DFT results

[BLYP] Fe8Al (space group I4/mmm), neutral H interstitial, 27-atom cell, Al-rich (remark: doubtful: it includes the strain energy of another functional's geometry): formation energy = 0.3 eV
[r2SCAN] V2Mn3CoSi2 (space group R3m), neutral vanadium-site vacancy (v(V)) (next to 1 Co and 7 Mn), 32-atom simulation cell, with respect to the elemental phases (remark: doubtful): formation energy = 2.6 eV
[PBEsol] MnAl5 (space group P-62m), neutral interstitial O (O(i)), supercell of 36 atoms (remark: doubtful: the moment doesn't fit the electron count, so bands are partly filled on this k-mesh): net spin moment of the cell = 0.504 μB, largest spin moment on one atom = 0.519 μB
[rVV10] B2 VRu (1 1 0) (space group Pm-3m), film 8.4 angstroms in thickness: work function = 4.9 eV
[HSE06] BaPtGa2 (11-20) (space group R-3m), film 4.3 angstroms in thickness: work function = 2.7 eV
[r²SCAN+rVV10] In3GaTe2Se2 (space group P3m1), Cl substitutional on Se (ClSe) (site 4 of 4), substitution level 1/12: calculated gap between filled and empty levels = 0.000 eV
[r²SCAN+SOC] Au5Sn (space group R32), Na substitutional on Sn (NaSn), substitution level 1/4 (remark: doubtful): density of states within about 0.4 eV of the Fermi level = 0.319 states/eV per atom
[HSE06] La2AuGe (space group P21/m), neutral La-on-Au antisite, 32-atom cell, from the pure elements (remark: doubtful: it includes the strain energy of another functional's geometry): formation energy = 1.9 eV